Calculated properties

When Hf₀.₅Zr₀.₅O₂ (Pca2₁) doped with Ti at 12.5% of the cation sublattice (clamped to the polar phase's (001) plane at 0% biaxial strain, in its own lowest orientation, one quasi-random Hf14Zr14Ti4O64 cell) is calculated with r2SCAN+rVV10, the effective coordination number of titanium is 6.0, the average bond distance of Ti to its bonded neighbors is 2.011 Å, the effective coordination number of hafnium is 6.7, the average bond distance of Hf to its bonded neighbors is 2.126 Å, the effective coordination number of zirconium is 6.7 and the average bond distance of Zr to its bonded neighbors is 2.140 Å.